DFT results

r²SCAN+rVV10 gives the 119Sn Mössbauer spectrum of SrAg2SnSe2S2 in C2 a Sn isomer shift δ (vs. CaSnO3 or SnO2) of 1.48 mm/s, a nuclear quadrupole splitting of Sn of 0.16 mm/s, an electric field gradient (EFG) V_zz at tin nuclei of -1.86 ×10²¹ V/m² and an asymmetry parameter η of the Sn EFG tensor of 0.18.

r2SCAN predicts that the 119Sn Mössbauer parameters of SrIrPdGaSn in P4/nmm has a Sn isomer shift δ (vs. CaSnO3 or SnO2) of 1.60 mm/s, a nuclear quadrupole splitting of Sn of 0.10 mm/s, an electric field gradient (EFG) V_zz at tin nuclei of -1.24 ×10²¹ V/m² and an asymmetry parameter η of the Sn EFG tensor of 0.00.

r²SCAN+rVV10 predicts that the 119Sn Mössbauer spectrum of BaSn2Bi3 in Pmmn has a Sn isomer shift δ (vs. CaSnO3 or SnO2) of 2.70 mm/s, a nuclear quadrupole splitting of Sn of 0.73 mm/s, an electric field gradient (EFG) V_zz at tin nuclei of -8.29 ×10²¹ V/m² and an asymmetry parameter η of the Sn EFG tensor of 0.65.

r2SCAN gives the 119Sn Mössbauer parameters of Ti2AuSn in P4/mmm a Sn isomer shift δ (vs. CaSnO3 or SnO2) of 1.59 mm/s, a nuclear quadrupole splitting of Sn of 1.28 mm/s, an electric field gradient (EFG) V_zz at tin nuclei of -15.5 ×10²¹ V/m² and an asymmetry parameter η of the Sn EFG tensor of 0.00.

r2SCAN predicts that the 119Sn Mössbauer parameters of CaScAuSn in F-43m has a Sn isomer shift δ (vs. CaSnO3 or SnO2) of 2.01 mm/s and a nuclear quadrupole splitting of Sn of 0.00 mm/s.

r2SCAN gives the 119Sn Mössbauer parameters of Ca3Pd4Sn2 in C2/m a Sn isomer shift δ (vs. CaSnO3 or SnO2) of 1.71 mm/s, a nuclear quadrupole splitting of Sn of -1.16 mm/s, an electric field gradient (EFG) V_zz at tin nuclei of 13.9 ×10²¹ V/m² and an asymmetry parameter η of the Sn EFG tensor of 0.20.

r2SCAN predicts that the 119Sn Mössbauer parameters of Au2Zn2Sn in I4/mmm has a Sn isomer shift δ (vs. CaSnO3 or SnO2) of 2.78 mm/s, a nuclear quadrupole splitting of Sn of -0.22 mm/s, an electric field gradient (EFG) V_zz at tin nuclei of 2.68 ×10²¹ V/m² and an asymmetry parameter η of the Sn EFG tensor of 0.00.

r2SCAN gives the 119Sn Mössbauer parameters of BaGa2Sn in Pnma a Sn isomer shift δ (vs. CaSnO3 or SnO2) of 2.20 mm/s, a nuclear quadrupole splitting of Sn of -0.93 mm/s, an electric field gradient (EFG) V_zz at tin nuclei of 10.5 ×10²¹ V/m² and an asymmetry parameter η of the Sn EFG tensor of 0.66.